| compound | symmetry | case | method | remark | result |
|---|---|---|---|---|---|
| half-Heusler TaCoSn | - | neutral vacancy on the cobalt sublattice, cobalt chemical potential at its upper limit | r2SCAN meta-GGA | - | formation energy 3.29 eV |
| Sr4As2O | I4/mmm | substitutional carbon on the arsenic site | r²SCAN+rVV10 with HSE06 band edges | - | transition level above valence band (+1/0) 0.43 eV; transition level below conduction band (+1/0) 1.40 eV; transition level above valence band (0/-1) 1.11 eV; transition level below conduction band (0/-1) 0.72 eV |
| CsHgSnS3 | C2/m | - | r²SCAN+rVV10 | - | nearest neighbours (Sn–S) 2.34 Å; nearest neighbours (Hg–S) 2.36 Å; nearest neighbours (Cs–S) 3.44 Å |
| ZnAlAsSe | R3m | - | r²SCAN with HSE06 band edges | - | p type limit above valence band 0.35 eV; n type limit below conduction band 0.47 eV |
| low quartz (silicon dioxide) | - | complex formed by substitutional hafnium on the silicon site and substitutional gallium on the silicon site | r2SCAN meta-GGA | Ga_Si–Hf_Si(0) has rearranged away from the named sites; Ga_Si–Hf_Si(-1) is lower with its parts further apart | transition level above valence band (0/-1) 1.00 eV |
| Na2TiCl4 (011) | Pbam | top layer NaCl, then Cl | r²SCAN+U | - | outer atoms move out from slab middle (Na) -0.39 Å; outer atoms move out from slab middle (Cl) -0.02 Å |
| Mg0.25Mn0.75Se | F-43m | random alloy | r²SCAN+rVV10 | - | mean nearest neighbour distances (Mg–Se) 2.56 Å; mean nearest neighbour distances (Mn–Se) 2.52 Å |
| Ba3Si2As4 | C2/c | vacancy on the silicon sublattice, in the growth regime where the defect forms most readily | r²SCAN+rVV10 with HSE06 band edges | further charges may be stable | formation energy with Fermi level at valence band top (charge +2) 0.30 eV; formation energy with Fermi level at valence band top (charge +1) 1.44 eV; formation energy with Fermi level at valence band top (charge 0) 2.05 eV; formation energy with Fermi level at valence band top (charge -1) 3.49 eV; formation energy with Fermi level at valence band top (charge -2) 4.78 eV |